Calculations on Sc₅Zr₃ intermetallic [Cmmm, no. 65] with r²SCAN yield an average Bader volume of Sc of 16.4 Å3 and an average Bader volume of Zr of 36.6 Å3. Calculations on La₂MgIr₄Si₃ (lanthanum magnesium iridium silicide) [P4̄m2, no. 115] with r²SCAN yield a number of 5d electrons per lanthanum atom in filled states of 2.2, a centroid of the occupied La 5d PDOS (EF = 0) of -3.07 eV, a number of 4f electrons per lanthanum atom in filled states of 0.2, a centroid of the occupied La 4f PDOS (EF = 0) of -2.24 eV, a number of 5d electrons per iridium atom in filled states of 8.2 and a centroid of the occupied Ir 5d PDOS (EF = 0) of -3.13 eV. Calculations on BaMgZnGa intermetallic [R3m, no. 160] with r²SCAN yield an average Bader volume of Ba of 32.5 Å3, an average Bader volume of Mg of 9.6 Å3, an average Bader volume of Zn of 32.7 Å3 and an average Bader volume of Ga of 36.7 Å3. With r²SCAN+rVV10, we obtain for AgInTiTe₃ (silver indium titanium telluride) [P2₁/m, no. 11] an imaginary dielectric function ε2 (interband only) at 3 eV of 14 and an imaginary dielectric function ε2 (interband only) at 5 eV of 8.2. Calculations on RaBiO(BO3) [Pnma] with r²SCAN yield a number of 2p electrons per oxygen atom in filled states of 5.0 and an O 2p-band center vs. VBM (occupied states) of -2.09 eV. With r²SCAN, we obtain for Nb₅Al₂C₃ (niobium aluminum carbide) [R3̄m, no. 166] a bare conduction-electron plasma energy Ep of 3.34 eV, a smallest principal Drude plasma energy ħω_p of 1.36 eV, a lowest plasmon energy of 21.54 eV, a solar absorptivity of the opaque material of 46 %, a visible light transmittance of a 10 nm film of 21 % and a width of the photon-energy range with hyperbolic dispersion of 0.00 eV. With r²SCAN+U, we obtain for columbite-type nickel metavanadate a number of 3d electrons per nickel atom in filled states of 8.1, a Ni 3d-band center vs. VBM (occupied states) of -2.65 eV, a number of 3d electrons per vanadium atom in filled states of 2.8, a V 3d-band center vs. VBM (occupied states) of -3.61 eV, a number of 2p electrons per oxygen atom in filled states of 4.8 and an O 2p-band center vs. VBM (occupied states) of -2.90 eV. Calculations on Sc₂Zn₂Ga₃ intermetallic [Cmcm, no. 63] with r²SCAN yield an atomic volume of 17.5 Å3/atom. Calculations on Mg₂Pd₉Ag intermetallic [P4/mmm, no. 123] with r²SCAN (remark: metallic, and in good metals electrons carry most of the heat) yield a ratio of bulk modulus to shear modulus of 3.42, a longitudinal wave velocity of 4.53 km s⁻¹, a shear wave velocity of 2.08 km s⁻¹, a vm of 2.34 km s⁻¹, a characteristic Debye temperature Θ of 281 K and a κ_min of 0.79 W/m·K. Calculations on Mo₂CoPt intermetallic [Pmmm, no. 47] with r²SCAN yield a density of states at the Fermi level with spin-orbit coupling of 0.48 per eV per atom. With r²SCAN+rVV10, we obtain for (NH₄)₂Nd₂(CO₃)(C₂O₄)₃·2H₂O [P1̄, no. 2] a DOS effective mass md* of the conduction band of 7.0 m_e, a CB effective density of states at 300 K of 4.6e+20 cm^-3, an energy distance from the lowest conduction band to the next of 0.02 eV, a mh of 3.9 m_e, a hole density-of-states effective mass of 6.7 m_e and a 300 K effective density of valence-band states NV of 4.3e+20 cm^-3. Calculations on Pd8Si2Bi [C2/m] with r²SCAN yield a C46 of 1.3 GPa. With r²SCAN, we obtain for Ca₂InAl intermetallic [Amm2, no. 38] an optical dielectric constant (real part, 633 nm) of -7.4 and an imaginary part of the dielectric function at 633 nm of 16. With r²SCAN, we obtain for TiV₈ intermetallic [I4/mmm, no. 139] a reflectance at 450 nm of 58 %, a reflectance at 550 nm of 59 %, a reflectance at 633 nm of 59 % and a reflectance at 650 nm of 59 %. With r²SCAN+U shifted to the HSE06 gap, we obtain for Zn₂MnSbO₆ [P2₁/m, no. 11] a theoretical absorption onset relative to the band gap of 0.65 eV, an energy at which direct absorption first reaches 10 per micrometre of 3.80 eV, an absorption coefficient at 589 nm from direct transitions of 0.00 per μm and a limiting efficiency of a 0.5-micrometre-thick solar cell based on the direct absorption spectrum of 4.5 %. With r²SCAN, we obtain for Nb2InC [R3m] a bare conduction-electron plasma energy Ep of 4.31 eV, a smallest principal Drude plasma energy ħω_p of 2.47 eV, a lowest plasmon energy of 17.73 eV, a solar absorptivity of the opaque material of 47 %, a visible light transmittance of a 10 nm film of 24 % and a width of the photon-energy range with hyperbolic dispersion of 0.01 eV.